| compound | space group | case | functional | calculated E_g [eV] | expt. |
|---|---|---|---|---|---|
| CaGeTe2 | C2/m | - | DFT-HSE06 | 2.1 | - |
| InGaAsSb | P4mm, no. 99 | -0.75% biaxial strain in the (001) plane | HISS+SOC | 0.0 | - |
| SrZnSb | C2/m, no. 12 | - | WC | 0.3 | - |
| PtAs2O2 | R-3m, no. 166 | at 3 GPa | DFT-HSE06 | 0.0 | - |
| Ca2IrCuC | P4/mmm, no. 123 | - | SOGGA | 0.0 | - |
| Cr2S3Se | P3m1 | at 4 GPa | rVV10 | 0.0 | - |
| Pb3GeSe4 | R-3m | on the lattice of Pb3SnSe4 | DFT-HSE06 | 0.6 | - |
| AgCu2I4 | P-42m, no. 111 | +2.4% biaxial strain in the (001) plane | optPBE-vdW | 0.0 | - |
| SrMgNI | P-6m2, no. 187 | - | DFT-r2SCAN | 2.2 | - |
| Cs2HfCl4Br2 | C2/m | +1% biaxial strain in the (100) plane | M11 | 10.2 | - |
| TaSe2H | R3m, no. 160 | on the lattice of TaS2H | HSE06+D3(BJ) | 1.8 | - |
| BaCu2AlS4 | I-42m | - | vdW-DF-C09 | 0.0 | - |
| VW2 | I4/mmm, no. 139 | - | HISS | 0.0 | - |
| HgZnSe2 | Pmc21, no. 26 | on the lattice of HgCdSe2 | HLE17 | 0.5 | - |
| AuAs | I4/mmm, no. 139 | on the lattice of AuSb | DFT-r2SCAN | 0.0 | - |
| HfTaCSb | P63mc | - | DFT-PBEsol | 0.0 | - |
| Ir2CuZn | P4mm, no. 99 | +1.5% uniaxial strain along [100] | DFT-PBEsol | 0.0 | - |
| InGa2P3 | I-4m2 | at 8 GPa | DFT-HSE06 | 2.1 | - |
| K2BeGeTe4 | I-4, no. 82 | - | DFT-HSE06 | 1.6 | - |
| InS | R3m | -1.2% biaxial strain in the (0001) plane | rev-vdW-DF2 | 0.8 | unstrained InS (β, orthorhombic, Pnnm): band gap = 2.07 eV (indirect) |
| HfSn2SiO8 | Cmm2 | - | DFT-HSE06 | 3.9 | - |
| LaYSbSe | P2/m, no. 10 | - | HISS | 0.0 | - |
| LaNiGe3 | Fmm2, no. 42 | - | HSE12s | 0.0 | - |
| VTi2Se6 | R-3 | - | HSE06+D3(BJ) | 0.0 | - |